DFT results

SiH3SiH2SiH2 adsorbed on Si-terminated CoSi2(111) precovered with 0.7 iPr-dad per nm², 1.49 nm² cell, iPr-dad: 1,4-diisopropyl-1,4-diazabutadiene
functional: r²SCAN+rVV10//rev-vdW-DF2
remark: the same calculation in rev-vdW-DF2 missed its lab check on clean surfaces; an adsorbed state may be short-lived
ΔE$_f$ [SiH$_4$(g)/H$_2$(g) reference]: -1.29 eV

polar orthorhombic (Pca21) Hf0.5Zr0.5O2 with Sn on 6.25% of the cation sites, (001) film at +2% biaxial strain, one quasi-random Hf15Zr15Sn2O64 cell, lowest unconstrained path found for polarization reversal in 32 formula units
functional: HSE06 on r²SCAN+rVV10 geometries
calculated E$_g$ (at the transition state): 5.62 eV

one Ni adatom at the triangular-microfaceted B step of the Mg(0001) surface
functional: r²SCAN+rVV10
remark: this method missed its lab check on barriers; the adatom is metastable, as it's lower once it enters or rearranges the surface
hopping activation energy on the upper side of the step, on the terrace: 0.105 eV
diffusion barrier for hopping along the lower step edge: 0.271 eV
descent saddle-point energy for the hop mechanism, relative to the upper-edge adsorption site: 0.533 eV
Ehrlich–Schwoebel barrier for hopping (step-descent saddle energy minus terrace saddle energy): 0.427 eV
E$_{ex}$ for descent of the step (from the upper edge): 0.034 eV
ΔE$_{ES}$ for the exchange mechanism, E$_{TS}$(descent) − E$_{TS}$(terrace): -0.072 eV

O$_2$ on Rh(100)
functional: rev-vdW-DF2
remark: this method missed its lab check
adsorption energy (negative values indicate binding): -1.94 eV
ΔE$_f$ [H$_2$O(g)/H$_2$(g) reference]: 2.91 eV

polar orthorhombic hafnium oxide (#29), C-vacancy pair (C$_{\mathrm{O}}$–V$_{\mathrm{O}}$), charge +3, spin 1/2, on the O site with 3 Hf at a mean 2.10 Å and the O site with 4 Hf at a mean 2.18 Å, about C1 symmetry, nucleus: C with 1 O at 1.40 Å and 3 Hf at 2.20 to 2.50 Å, part of the defect and with the most spin
functional: HSE06
remark: the electron may be partly the host's own
A$_{iso}$(¹³C): 59.7 MHz
dipolar ¹³C hyperfine coupling constant T (A∥ = a$_{iso}$ + 2T): 61.8 MHz
local spin population from Voronoi analysis: 0.657 electrons
spin-up minus spin-down s occupation in the atom's PAW sphere: 0.020 electrons
net p-electron spin within the atom's projector augmented-wave sphere: 0.333 electrons

interstitial H near the interface of SiO2 on relaxed Si0.25Ge0.75(001), 1.8 Å into the Si0.25Ge0.75 from interface 2, bonded to 1 Ge + 1 Si at charge +1, bonded to 1 Si at charge -1
functional: HSE06
remark: one site in one model; shallow levels aren't counted
charge state with minimum formation energy at the Si$_{0.25}$Ge$_{0.75}$ VBM: 1 e
q(E$_F$ = E$_{CBM}$), Si$_{0.25}$Ge$_{0.75}$: -1 e

CH$_3$C(C)NC adsorbed on the AlCl-precovered (3.3 nm⁻²), Al/Co-terminated CoAl(110) surface, 0.91 nm² cell
functional: rev-vdW-DF2
remark: this method missed its lab check on clean surfaces
formation energy taking CH$_4$(g), NH$_3$(g) and H$_2$(g) as reference states: 4.42 eV

clean (110) surface of tungsten, surface W atom (bonded to 10 W, and to 2 C of the adsorbate; level with the adsorbate-free surface's top heavy atom) beside intact adsorbed W(CO)6, coverage 0.88 per nm²
functional: RPBE ΔSCF on r²SCAN+rVV10 geometries
remark: its lab check passed, but had no case like this; partly dissociated, with a bond stretched by over 18%; at best metastable, as a reacted form is lower
W 4f7/2 core-level binding energy relative to E$_F$ (calibrated against one experimental peak): 31.08 eV
W 4f7/2 BE shift from the substrate signal: -0.31 eV